Crystal & Symmetry & System & Functional & Mean density of states in a window of roughly ±0.4 eV centred on E$_F$ [states/eV per atom] \\
\hline
hcp aluminum & P6$_3$/mmc, hexagonal & Li$_\text{Al}$, 4.17% Li & r2SCAN & 0.392 \\